compound & case & method & remark & result \\
\hline
orthorhombic Hf0.5Zr0.5O2(100) on amorphous Al2O3 & O vacancy (charge -1; spin moment 1 μB; at the interface; nearest its centre are Al at 2.1 Å, Hf at 2.1 Å and Zr at 2.1 Å) in a stack & PBEsol on HSE06 geometries & atoms' shifts narrowly missed their lab check; one small model of the interface; the alloy is an ordered stand-in & initial-state Al 2p binding-energy shift caused by the defect (one atom 2.1 Å from the defect's centre) -0.29 eV; initial-state Hf 4f binding-energy shift caused by the defect (one atom 2.1 Å from the defect's centre) -0.47 eV; initial-state Zr 3d binding-energy shift caused by the defect (one atom 2.1 Å from the defect's centre) -1.11 eV; initial-state Al 2p binding-energy shift caused by the defect (one atom 2.3 Å from the defect's centre) -0.08 eV; initial-state O 1s binding-energy shift caused by the defect (one atom 2.4 Å from the defect's centre) -0.02 eV; initial-state O 1s binding-energy shift caused by the defect (one atom 2.5 Å from the defect's centre) -0.12 eV \\
Al2O3-covered Al0.25Ga0.75N(0001) & N vacancy (charge +3; 4.0 Å into the Al0.25Ga0.75N from the interface at the Ga face (0001) of Al0.25Ga0.75N; nearest its centre are Al at 2.4 Å, Ga at 2.4 Å and Al at 2.4 Å) in a stack & PBEsol on HSE06 geometries & atoms' shifts narrowly missed their lab check; one small model of the interface; the glass has partly ordered & initial-state Al 2p binding-energy shift caused by the defect (mean over 2 atoms 2.4 Å from the defect's centre) 1.75 eV; initial-state Ga 2p binding-energy shift caused by the defect (one atom 2.4 Å from the defect's centre) 2.01 eV; initial-state Ga 2p binding-energy shift caused by the defect (one atom 2.6 Å from the defect's centre) 1.73 eV; initial-state N 1s binding-energy shift caused by the defect (mean over 2 atoms 3.1 Å from the defect's centre, the 3rd highest in value of 3 sorts there) 1.25 eV; initial-state N 1s binding-energy shift caused by the defect (one atom 3.1 Å from the defect's centre, the 2nd highest in value of 3 sorts there) 1.32 eV; initial-state N 1s binding-energy shift caused by the defect (one atom 3.1 Å from the defect's centre, the highest in value of 3 sorts there) 1.41 eV \\
a-Al2O3/a-InGaZnO4 stack & O vacancy with 2 N in place of 2 O beside it (charge +3; spin moment 1 μB; 0.5 Å into the amorphous Al2O3 from the interface; nearest its centre are N at 0.7 Å, N at 1.1 Å and Al at 2.0 Å) in a stack & PBEsol on HSE06 geometries & atoms' shifts narrowly missed their lab check; one small model of the interface; includes a wider rearrangement of the stack; an unsure alignment; atoms move off their sites & initial-state Al 2p binding-energy shift caused by the defect (one atom 2.0 Å from the defect's centre) 0.74 eV; initial-state In 3d binding-energy shift caused by the defect (one atom 2.3 Å from the defect's centre) 0.39 eV; initial-state O 1s binding-energy shift caused by the defect (one atom 2.5 Å from the defect's centre) 0.78 eV; initial-state Zn 2p binding-energy shift caused by the defect (one atom 2.5 Å from the defect's centre) 0.59 eV; initial-state Al 2p binding-energy shift caused by the defect (one atom 2.7 Å from the defect's centre) 0.21 eV; initial-state O 1s binding-energy shift caused by the defect (one atom 2.8 Å from the defect's centre) 1.37 eV \\